Computed values

strontium ruthenium iridium boride SrRuIrB2 [I-4m2] / DFT (r2SCAN) / electric field gradient Vzz at Ir 41.2 ×10²¹ V/m² / EFG asymmetry parameter η at the Ir site 0.00 / magnitude of e²qQ/h at the Ir site 813 MHz / highest Ir NQR frequency 406 MHz
MoSi2N4/BiTeI heterobilayer / r²SCAN+rVV10 with HSE06 band edges / band offset CBM(MoSi2N4) − CBM(BiTeI) 1.742 eV
magnesium manganese telluride MgMnTe2 [P-4m2] / r²SCAN+rVV10 / rms vibrational amplitude of magnesium in the c direction at 298 K 0.156 Å / 298 K rms displacement ⟨u_⊥c²⟩^(1/2) of magnesium atoms 0.147 Å / rms vibrational amplitude of manganese in the c direction at 298 K 0.150 Å / 298 K rms displacement ⟨u_⊥c²⟩^(1/2) of manganese atoms 0.144 Å / rms vibrational amplitude of tellurium in the c direction at 298 K 0.144 Å / 298 K rms displacement ⟨u_⊥c²⟩^(1/2) of tellurium atoms 0.134 Å
Th-Au compound ThAu [Cmcm] / DFT (r2SCAN) / cohesion energy 5.35 eV per atom
rubidium gold selenide Rb3AuSe2 [R-3c] / r²SCAN+rVV10 / magnitude of e²qQ/h at the Au site 713 MHz / highest Au NQR frequency 357 MHz
Ca-Mg-Bi compound CaMg5Bi4 [P-3m1] / r²SCAN+SOC (remark: The undoped crystal's own electrons and holes change the coefficient by 10 μV/K or more up to 10¹⁹ per cm³ at 300 K, up to 10²⁰ at 600 K and up to 10²⁰ at 900 K, and the second set's often at heavier doping and lower temperature too. Those values, of which some even have their sign reversed, hang on the gap, and on giving electrons and holes the same relaxation time. r2SCAN usually makes a gap too narrow. HSE06 gives these bands no gap) / thermoelectric power of the undoped crystal at 600 K with density-of-states scattering 19 μV/K / thermoelectric power of the undoped crystal at 900 K with density-of-states scattering -2 μV/K
niobium molybdenum oxide Nb2MoO8 [P1], Fe-for-Nb substitution (Fe_{Nb}), 1a site at x = 0.37, y = 0.13, z = 0.26, growth conditions giving the lowest defect formation energy / r²SCAN with HSE06 band edges / defect formation energy E^f for a mid-gap Fermi level 2.41 eV
AgIn2AsS2 [I-4m2], Mn-for-In substitution (Mn_{In}) / hybrid DFT (HSE06) / transition level ε(0/-) measured from the VBM 0.23 eV / transition level ε(0/-) measured down from the CBM 0.57 eV
titanium iron platinum antimonide Ti2FePtSb2 [I-42d], free carriers (electrons) / HSE06+SOC / Seebeck coefficient at 600 K and a carrier concentration of 1e+18 cm⁻³ -798 μV/K / Seebeck coefficient at 600 K and a carrier concentration of 1e+19 cm⁻³ -600 μV/K / Seebeck coefficient at 600 K and a carrier concentration of 1e+20 cm⁻³ -402 μV/K / Seebeck coefficient at 600 K and a carrier concentration of 1e+21 cm⁻³ -211 μV/K
AgCuAl2S4 [I-42m] / DFT (r2SCAN) (remark: signs depend on the cell's orientation) / electronic term of the EO tensor element r63 -0.65 pm/V / electronic term of the EO tensor element r41 -0.60 pm/V
CdS [R3m] / r²SCAN+rVV10 / square root of the per-axis mean-square displacement (MSD) of Cd at 298 K 0.139 Å / square root of the per-axis mean-square displacement (MSD) of S at 298 K 0.125 Å
Ti2Pd6Pt [C2/m] / DFT (r2SCAN) / electric field gradient Vzz at Pt -24.9 ×10²¹ V/m² / EFG asymmetry parameter η at the Pt site 0.06
half-Heusler TiPtSn, free carriers (electrons) / HSE06+SOC / Seebeck coefficient at 900 K and a carrier concentration of 1e+18 cm⁻³ -699 μV/K / Seebeck coefficient at 900 K and a carrier concentration of 1e+19 cm⁻³ -585 μV/K / Seebeck coefficient at 900 K and a carrier concentration of 1e+20 cm⁻³ -388 μV/K / Seebeck coefficient at 900 K and a carrier concentration of 1e+21 cm⁻³ -202 μV/K
Cu-Au-Zn compound CuAuZn2 [I-4m2] / DFT (r2SCAN) / magnitude of e²qQ/h at the Au site 187 MHz / highest Au NQR frequency 93.3 MHz
copper niobium oxide CuNb13O33 [C2/m] / HSE06+SOC / intrinsic Seebeck coefficient along the direction of highest electrical conductivity at 900 K -681 μV/K / zero-doping Seebeck coefficient at 900 K in the second most conductive principal direction -1141 μV/K
barium bismuth oxide Ba2Bi2O5 [P21/c], Pb-for-Bi substitution (Pb_{Bi}), under the most favorable growth conditions for the defect / r²SCAN with HSE06 band edges / formation energy E_f of the defect with charge +1 for a Fermi level at the top of the valence band -0.34 eV
Mn4Au2CN [P-3m1] / DFT (r2SCAN) / EFG asymmetry parameter η at the N site 0.41
silver iridium fluoride AgIrF7 [Pnma] / DFT (r2SCAN) / EFG asymmetry parameter η at the Ag site 0.15 / electric field gradient Vzz at Ir 27.2 ×10²¹ V/m² / EFG asymmetry parameter η at the Ir site 0.02 / magnitude of e²qQ/h at the Ir site 537 MHz / highest Ir NQR frequency 269 MHz
Ti2Fe3Ir [P63/mmc] / DFT (r2SCAN) / electric field gradient Vzz at Ir -15.4 ×10²¹ V/m² / EFG asymmetry parameter η at the Ir site 0.00 / magnitude of e²qQ/h at the Ir site 304 MHz / highest Ir NQR frequency 152 MHz
rubidium hexachlorotechnetate(IV) [I4/mmm] / r²SCAN+SOC / magnetocrystalline anisotropy energy per unit volume 0.0088 MJ/m³ / magnetic anisotropy energy (MAE) 0.013 meV per magnetic atom
Au-In-Ga compound AuInGa4 [C2/m], Au-197 Moessbauer spectrometry / DFT (r2SCAN) / Au Mössbauer ΔEQ -1.46 mm/s / electric field gradient Vzz at Au -13.6 ×10²¹ V/m² / EFG asymmetry parameter η at the Au site 0.26
Ti2NiPtCu2Al2 [P-4m2] / DFT (r2SCAN) / electric field gradient Vzz at Pt -2.15 ×10²¹ V/m² / EFG asymmetry parameter η at the Pt site 0.00 / EFG asymmetry parameter η at the Al site 0.13
titanium tin fluoride TiSnF6 [C2/c], free carriers (electrons) / HSE06+SOC (remark: The electrons are so heavy that they may hop rather than move in bands, which the calculation assumes) / peak relaxation-time-normalized power factor at 900 K 4.8 ×10¹⁰ W/(m K² s)
Y-V-Bi compound Y6VBi2 [P-62m] / DFT (r2SCAN) / mean spins by Hirshfeld partitioning (V) 2.74 μB
MgSeO4 [Pnma], Li on Mg's site / DD-RSH-CAM (remark: further charges may be stable) / transition level ε(+/0) measured from the VBM 2.26 eV
gold ruthenium chloride Au2RuCl6 [C2/c] / r²SCAN+rVV10 / electric field gradient Vzz at Au -29.1 ×10²¹ V/m² / EFG asymmetry parameter η at the Au site 0.25 / magnitude of e²qQ/h at the Au site 385 MHz / highest Au NQR frequency 194 MHz
hexagonal antiperovskite Ba3SbN [P63/mmc], Cr-for-Ba substitution (Cr_{Ba}) / r²SCAN+rVV10 with HSE06 band edges (remark: further charges may be stable) / zero-phonon line for hole capture in charge state 0 0.78 eV
vanadium gallium tin nitride V4GaSnN2 [P-6m2] / r²SCAN+SOC / magnetocrystalline anisotropy energy per unit volume 0.14 MJ/m³ / magnetic anisotropy energy (MAE) 0.022 meV per magnetic atom
Ba8IrPt2Au [Cmmm], 193Ir Mössbauer spectrum / DFT (r2SCAN) / Ir Mössbauer ΔEQ 0.25 mm/s / electric field gradient Vzz at Ir 1.58 ×10²¹ V/m² / EFG asymmetry parameter η at the Ir site 0.53
Ti6IrPd [I4/mmm] / DFT (r2SCAN) / electric field gradient Vzz at Ir -27.2 ×10²¹ V/m² / EFG asymmetry parameter η at the Ir site 0.00 / magnitude of e²qQ/h at the Ir site 536 MHz / highest Ir NQR frequency 268 MHz
Cr0.062Ni0.938O [Fm-3m], disordered solid solution / hybrid DFT (HSE06) / calculated band-gap energy 1.49 eV
Ti-Ir-Zn compound Ti3Ir2Zn3 [P-62m], Ir-193 Moessbauer spectrometry / DFT (r2SCAN) / Ir Mössbauer ΔEQ 0.32 mm/s / electric field gradient Vzz at Ir 2.10 ×10²¹ V/m² / EFG asymmetry parameter η at the Ir site 0.00